shorted FeCAP made of (111)-oriented Pca21 HfO$_{2}$ and Ru(0001) electrodes, 6 cation planes thick, hcp Ru strained to fit the film, abrupt single-domain model, polarization counted from cubic fluorite, with 1/2 O added for each outermost cation at its top interface, polarized away from the top interface by TASK on r2SCAN+rVV10 geometries (remark: not checked against measurements) → Δ(E$_{CBM}$ − E$_{F}$) at the top interface relative to the stoichiometric termination 0.65 eV
(001)-oriented polar orthorhombic Hf$_{0.5}$Zr$_{0.5}$O$_{2}$ (space group Pca2_1) between short-circuited titanium-terminated TiN(111) electrodes, 8 cation planes thick, ordered alloy, rock-salt TiN strained to fit the film, abrupt single-domain model, polarization counted from cubic fluorite, with Y in place of all the outermost cations and 1/2 O removed for each outermost cation at its top interface, polarized toward the top interface by RPBE on r2SCAN+rVV10 geometries (remark: not checked against measurements; the reference film became distorted at an interface) → Δ(E$_{CBM}$ − E$_{F}$) at the top interface relative to the stoichiometric termination 0.15 eV
a shorted capacitor of wurtzite Al0.67Sc0.33N (0001) between Mo(110) electrodes, 8 cation planes thick, ordered alloy with zigzag chains of the rarer cation, bcc Mo strained to fit the film, abrupt single-domain model, with 1/3 N removed for each outermost cation at its top interface, polarized away from the top interface by TASK on r2SCAN+rVV10 geometries (remark: not checked against measurements) → Δ(E$_{CBM}$ − E$_{F}$) at the top interface relative to the stoichiometric termination -0.27 eV
tetragonal (P4mm) BaTiO$_{3}$(001) sandwiched between short-circuited Pt(001) electrodes, 17 cation planes thick, ending in BaO, fcc Pt strained to fit the film, abrupt single-domain model, with Ca in place of all the outermost cations at its top interface, polarized away from the top interface, reached by spontaneous reversal from the opposite polarity by r2SCAN+rVV10 (remark: not checked against measurements) → shift of the top interface's electron barrier from the stoichiometric interface's (with the stoichiometric capacitor polarized the opposite way) -0.13 eV
short-circuited CoSi$_{2}$(001)/Hf$_{0.5}$Zr$_{0.5}$O$_{2}$(001)/CoSi$_{2}$(001) capacitor with a ferroelectric Pca2_1 film and Si-terminated electrodes, 8 cation planes thick, ordered alloy, fluorite-type CoSi2 strained to fit the film, abrupt single-domain model, polarization counted from cubic fluorite, with 1/2 O added and 1/2 H added for each outermost cation at its top interface, polarized toward the top interface by PBEsol on r2SCAN+rVV10 geometries (remark: not checked against measurements; the electrode is strained by up to 5.1%; an electrode reconstructed; electrons in the film probably pin an interface's barrier) → Δ(E$_{CBM}$ − E$_{F}$) at the top interface relative to the stoichiometric termination -0.92 eV
shorted FeCAP made of (001)-oriented Pca21 Hf$_{0.5}$Zr$_{0.5}$O$_{2}$ and W(110) electrodes, 8 cation planes thick, ordered alloy, bcc W strained to fit the film, single domain, polarization counted from cubic fluorite, with Si in place of all the outermost cations at its top interface, polarized away from the top interface by LDA on r2SCAN+rVV10 geometries (remark: not checked against measurements; an interface reacted) → Δ(E$_{CBM}$ − E$_{F}$) at the top interface relative to the stoichiometric termination 0.32 eV
shorted FeCAP made of (111)-oriented Pca21 Hf$_{0.5}$Zr$_{0.5}$O$_{2}$ and Ru(0001) electrodes, 6 cation planes thick, ordered alloy, hcp Ru strained to fit the film, abrupt single-domain model, polarization counted from cubic fluorite, with Zr in place of all the outermost cations at its top interface, polarized toward the top interface by r2SCAN+rVV10 (remark: not checked against measurements) → Δ(E$_{CBM}$ − E$_{F}$) at the top interface relative to the stoichiometric termination 0.07 eV